Compound & Space group & Theory & Remark & Result & lab value \\
\hline
GaCuMn$_4$ & P4/mmm & r2SCAN meta-GGA & - & maximum on-site magnetic moment 3.68 Bohr magnetons; saturation magnetisation μ_0M_s 0.00 T; absolute spin polarisation at the Fermi level 0.00 %; energy of the lowest non-ferromagnetic order relative to the ferromagnetic state -180 meV per magnetic atom & - \\
AlIrO3 & P21/c & r2SCAN meta-GGA & the magnetic order is undecided & maximum on-site magnetic moment 0.06 Bohr magnetons; saturation magnetisation μ_0M_s 0.02 T; absolute spin polarisation at the Fermi level 2 %; energy of the lowest non-ferromagnetic order relative to the ferromagnetic state 0.0 meV per magnetic atom & - \\
CoScVS4 & C2/m & r2SCAN+rVV10 & - & maximum on-site magnetic moment 2.15 Bohr magnetons; saturation magnetisation μ_0M_s 0.00 T & - \\
FeS & Fmmm & r2SCAN meta-GGA & - & maximum on-site magnetic moment 3.10 Bohr magnetons; saturation magnetisation μ_0M_s 0.00 T; energy of the lowest non-ferromagnetic order relative to the ferromagnetic state -258 meV per magnetic atom & FeS (hexagonal): ordered moment = 4 μB (for Fe, neutron diffraction) \\
MoV$_4$S$_8$ & Cm & r2SCAN meta-GGA & - & maximum on-site magnetic moment 1.80 Bohr magnetons; saturation magnetisation μ_0M_s 0.00 T; absolute spin polarisation at the Fermi level 0.00 % & - \\
Cr$_2$GeTe$_3$ & P2$_1$/m & r2SCAN+rVV10 & the magnetic order is undecided & maximum on-site magnetic moment 3.61 Bohr magnetons; saturation magnetisation μ_0M_s 0.53 T; absolute spin polarisation at the Fermi level 75 %; energy of the lowest non-ferromagnetic order relative to the ferromagnetic state 3 meV per magnetic atom & - \\
Fe$_9$Mg$_3$O$_{16}$ & P1 & r2SCAN+U & - & maximum on-site magnetic moment 3.96 Bohr magnetons; saturation magnetisation μ_0M_s 0.55 T; energy of the lowest non-ferromagnetic order relative to the ferromagnetic state -177 meV per magnetic atom & - \\
FeSnSe3 & P-1 & r2SCAN+rVV10 & - & maximum on-site magnetic moment 3.25 Bohr magnetons; saturation magnetisation μ_0M_s 0.00 T; absolute spin polarisation at the Fermi level 1 % & - \\
Th$_2$Cu$_2$O$_7$ & Fd$\bar{3}$m & r2SCAN+U & - & maximum on-site magnetic moment 0.88 Bohr magnetons; saturation magnetisation μ_0M_s 0.00 T; absolute spin polarisation at the Fermi level 0.00 %; energy of the lowest non-ferromagnetic order relative to the ferromagnetic state -82 meV per magnetic atom & - \\
zircon-type yttrium chromate(V) & - & r2SCAN+U & - & maximum on-site magnetic moment 0.80 Bohr magnetons; saturation magnetisation μ_0M_s 0.15 T; energy of the lowest non-ferromagnetic order relative to the ferromagnetic state 5 meV per magnetic atom & - \\
Fe$_6$SrSb & C2/m & r2SCAN meta-GGA & - & maximum on-site magnetic moment 3.01 Bohr magnetons; absolute spin polarisation at the Fermi level 59 % & - \\
SnCuTi$_2$ & P6$_3$/mmc & r2SCAN meta-GGA & the magnetic order is undecided & maximum on-site magnetic moment 0.80 Bohr magnetons; saturation magnetisation μ_0M_s 0.05 T; absolute spin polarisation at the Fermi level 8 %; energy of the lowest non-ferromagnetic order relative to the ferromagnetic state -1 meV per magnetic atom & - \\
NaCr4N4 & I4/m & r2SCAN meta-GGA & - & maximum on-site magnetic moment 1.59 Bohr magnetons; saturation magnetisation μ_0M_s 0.00 T; absolute spin polarisation at the Fermi level 0.00 %; energy of the lowest non-ferromagnetic order relative to the ferromagnetic state -149 meV per magnetic atom & - \\
Fe$_2$BaGeSe$_6$ & P1 & r2SCAN meta-GGA & - & maximum on-site magnetic moment 3.45 Bohr magnetons; saturation magnetisation μ_0M_s 0.00 T; energy of the lowest non-ferromagnetic order relative to the ferromagnetic state -324 meV per magnetic atom & - \\
Al$_3$NiO$_6$ & P1 & r2SCAN+U & - & maximum on-site magnetic moment 1.00 Bohr magnetons; saturation magnetisation μ_0M_s 0.13 T; energy of the lowest non-ferromagnetic order relative to the ferromagnetic state 1 meV per magnetic atom & - \\
VCr$_2$O$_5$ & P2$_1$/c & r2SCAN+U & - & maximum on-site magnetic moment 2.39 Bohr magnetons; saturation magnetisation μ_0M_s 0.00 T; energy of the lowest non-ferromagnetic order relative to the ferromagnetic state -38 meV per magnetic atom & - \\